DFT results

Calculations on the (100) face of LaCoSb2 (lanthanum cobalt antimonide) (space group P4/nmm) (slab thickness = 4.3 Å) with PBEsol yield an E_vac − E_CBM of 4.02 eV.
Calculations on the (11-20) face of SrAlSiH (space group P3m1) (slab thickness = 16.8 Å) with r²SCAN yield an E_vac − E_CBM of 3.29 eV.
Calculations on an isolated sheet of CeH2P2O6 (space group P-3m1) (1L) with PBEsol yield an E_vac − E_CBM of 5.04 eV.
Calculations on the (10-10) face of ordered Sn0.5Ge0.5 (space group P63mc) (H-passivated thin film, t = 11.2 Å) with PBEsol yield an E_vac − E_CBM of 3.94 eV.
With HSE12, we obtain for neutral antisite manganese on the chromium sublattice in a sheet of MnCr2O8 (manganese chromium oxide) (simulation box of 33 atoms) an E_vac − E_CBM of 7.35 eV.
With mBEEF, we obtain for the (010) face of AgAlS2 (silver aluminum sulfide) (space group Pna21) (slab thickness = 3.9 Å) an E_vac − E_CBM of 3.33 eV.
Calculations on the (100) face of Cs2UO4 (cesium uranium oxide) (space group I4/mmm) (slab thickness = 10.9 Å) with PBEsol yield an E_vac − E_CBM of 2.37 eV.
Calculations on the (11-20) surface of Ti2Ru3Sb2 (space group R3m) (10.9 Å film) with PBEsol yield an E_vac − E_CBM of 4.20 eV.
Calculations on the (101) surface of tetragonal TlS (space group I4/mcm) (7.7 Å film) with SCAN yield an E_vac − E_CBM of 3.76 eV.
Calculations on the (100) surface of Si7C (space group I-42m) (5.2 Å film) with PBEsol yield an E_vac − E_CBM of 4.22 eV.
With LDA, we obtain for the (11-20) face of ordered Mg0.5Hg0.5I (space group R-3m) (slab thickness = 8.2 Å) (remark: doubtful: the cells may differ in a second way, such as a distortion that only some of them made, so their differences needn't come from the stated change) an E_vac − E_CBM of 3.33 eV.
With LDA, we obtain for the (100) face of Li2BaSiTe4 (space group I-42m) (slab thickness = 15.0 Å) an E_vac − E_CBM of 4.52 eV.
Calculations on an isolated sheet of NaH3O2 (space group Pbca) (1L) with HISS yield an E_vac − E_CBM of 0.83 eV.
With optB86b-vdW, we obtain for the (11-20) surface of wurtzite MnTe (space group P63mc) (4.4 Å film) (remark: not the ground state) an E_vac − E_CBM of 4.58 eV.
With r2SCAN+rVV10, we obtain for the (101) surface of scheelite-type YVO4 (space group I41/a) (9.1 Å film) an E_vac − E_CBM of 2.98 eV.
With HSE06, we obtain for the (001) surface of Cu2ZrSSeTe (space group C2/m) (7.0 Å film) an E_vac − E_CBM of 3.62 eV.
Calculations on the (110) face of LiHTe (space group Pmc21) (slab thickness = 3.7 Å) with HSE06 yield an E_vac − E_CBM of 1.87 eV.
With r2SCAN+rVV10, we obtain for the (100) face of ZnTa2O6 (zinc tantalum oxide) (space group Imm2) (slab thickness = 5.6 Å) an E_vac − E_CBM of 2.93 eV.
Calculations on a neutral bismuth vacancy in a sheet of CaBi2S4 (calcium bismuth sulfide) (simulation box of 28 atoms) with r²SCAN (remark: doubtful) yield an E_vac − E_CBM of 5.41 eV.
With HSE06, we obtain for the (010) surface of MgHg2SeTe2 (space group Cm) (9.0 Å film) an E_vac − E_CBM of 3.97 eV.
With PBEsol, we obtain for the (001) face of Tl2HgBr4 (thallium mercury bromide) (space group C2/m) (slab thickness = 7.4 Å) an E_vac − E_CBM of 3.41 eV.
Calculations on the (001) surface of aragonite CaCO3 (space group Pnma) (15.9 Å film) with PBEsol yield an E_vac − E_CBM of 0.97 eV.
With HSE12s, we obtain for the (100) face of Cs2OsCl5Br (space group I4mm) (slab thickness = 14.6 Å) an E_vac − E_CBM of 4.87 eV.
With HSE06, we obtain for the (100) face of CaTaNO2 (space group I4/mcm) (slab thickness = 8.1 Å) an E_vac − E_CBM of 2.94 eV.
Calculations on the (11-20) face of CuGeAsS (space group R3m) (slab thickness = 9.6 Å) with PBEsol yield an E_vac − E_CBM of 4.81 eV.
With HSE06, we obtain for the (11-20) surface of CsMnBiCl6 (space group P312) (6.8 Å film) an E_vac − E_CBM of 2.90 eV.
With HSEsol, we obtain for the (100) face of NaCaClBr2 (space group Cmcm) (slab thickness = 4.1 Å) an E_vac − E_CBM of 2.49 eV.
Calculations on a sheet of InGaS2 (space group P63mc) (2 layers) with rev-vdW-DF2 (remark: doubtful) yield an E_vac − E_CBM of 5.19 eV.
Calculations on the (001) surface of Ag2S (space group P212121) (7.1 Å film) with r²SCAN yield an E_vac − E_CBM of 4.55 eV. Experimentally, Ag2S (P21/c) has an electron affinity of 3.66 eV.
Calculations on the (010) face of CsZnInP2 (cesium zinc indium phosphide) (space group C2/m) (slab thickness = 8.3 Å) with LDA yield an E_vac − E_CBM of 3.23 eV.
Calculations on the (010) face of double perovskite Ca2CoTeO6 (slab thickness = 5.6 Å) with PBEsol (remark: doubtful) yield an E_vac − E_CBM of 5.05 eV.
Calculations on the (100) face of MnAuO3 (manganese gold oxide) (space group P21/m) (slab thickness = 17.8 Å) with HSE06 (remark: not the ground state) yield an E_vac − E_CBM of 5.68 eV.